First-principles data

RbNaOsO₄ (space group I4̄, #82)
functional: r²SCAN
ε(0): 4.5

ordered Mg₀.₅Cd₀.₂₅Zn₀.₂₅Te (space group Cm, #8), +1.5% axial strain in the [010] direction
functional: PBEsol
ε(0): 9.6

Sr2MgSbAs (space group Cmc21)
functional: PBEsol
remark: doubtful
ε(0): 15.8

SrMg2SbBi (space group P3m1)
functional: PBEsol
remark: doubtful
ε(0): 17.2

B₄AsP₃ (space group P6₃mc, #186)
functional: PBEsol
remark: doubtful
ε(0): 9.6

ordered CsNa₀.₅Li₀.₅ZnO₂ (space group Cm, #8)
functional: PBEsol
ε(0): 13.2

NaLi₂As (space group Fm3̄m, #225)
functional: PBEsol
ε(0): 16.1

SrLaPSe (space group R3m), +0.8% biaxial strain in the (0001) plane
functional: PBEsol
remark: doubtful
ε(0): 20.3

NaAl₂S₃I (space group Cm, #8), -1.5% equibiaxial strain in (001)
functional: r²SCAN
ε(0): 6.5

SiS₂ (space group P3₂21, #154)
functional: r²SCAN
ε(0): 8.2

CsMgSb (space group P4/nmm)
functional: PBEsol
remark: doubtful
ε(0): 12.7

Mg₂NbN₃ (space group Cmcm, #63)
functional: PBEsol
ε(0): 67.3